## HfZr2C3 in P-3m1
MACE-MPA-0 (machine-learned potential) results
volume per atom: 13 Å3/atom

## Ga5AlAs5Sb in Cm
evGW@r²SCAN results
theoretical largest energy gap near the Fermi level: 1.402 eV
theoretical E_LUMO − E_HOMO: 1.402 eV

## Y2Zr2O7 in C2/m
DFT-PBEsol results
remark: doubtful
hole conductivity effective mass (directional harmonic mean): 1.773 m₀

## Nb3N2 in R-3c, (0001) face, 10.3 Å film
PET-MAD-S 1.6 (machine-learned potential) results
surface energy per unit area: 2.9 J m-2

## Zr5RuCo4 in P4/mmm, (101) face, 9.3 Å film
DFT-PBEsol results
total magnetic moment per atom: 0.2 μ_B/atom

## tetragonal SrTiO3, rhenium dopant on a titanium site (ReTi), 1 in 8
TM results
remark: doubtful: it includes the strain energy of another functional's geometry
substitution energy: 5.8 eV

## antiperovskite Sc3InN in Pm-3m, oxygen dopant on a nitrogen site (ON), 1 in 8
DFT-r2SCAN results
lattice parameter a: 4.452 Å
mean distance between the dopant and its 6 nearest neighbours: 2.251 Å
ΔV/V (per-atom volumes): -0.153 %

## Ti3B4 in C2/m, gallium dopant on a boron site (GaB) (3-fold site), 1 in 20
MACE-MPA-0 (machine-learned potential) results
substitution energy: 3.9 eV

## Pb2CdO2Cl2 in C2/m, two-dimensional structure, 1 layer
rev-vdW-DF2 results
me*: 0.90 m₀

## Li2TiF6 in P-31m
DFT-PBEsol results
mean clamped-ion dielectric constant: 2.595
static refractive index n(0) averaged over directions: 1.611
double refraction (ne − no): 0.019

## MnS6F2 in C2/m, two-dimensional structure, 2 layers
DFT (LDA) results
remark: not the ground state
maximum site-projected spin moment: 4.346 μ_B

## Ta2W4Mo in Cm, (010) face, 9.0 Å film
r²SCAN+SOC results
electronic DOS in a window of about ±0.2 eV centered on the Fermi energy: 0.664 states/eV per atom

## LaRu2AlInB in P4mm
PET-MAD-S 1.6 (machine-learned potential) results
volume per atom: 18 Å3/atom

## MoIr2 in Cmcm, (010) face, 14.3 Å film
DFT (LDA) results
WF: 5.5 eV

## Cd6SSe5 in P31m
DFT-PBEsol results
elastic stiffness constant C44: 13.09 GPa
ν (Hill average): 0.370
aggregate compressional wave velocity VP: 3.663 km/s
aggregate shear-wave velocity VS: 1.663 km/s
Debye temperature ΘD from the average sound velocity: 184.6 K

## Au6Ag2In in C2/m, (010) surface, 4.2 Å film
DFT-PBEsol results
WF: 4.9 eV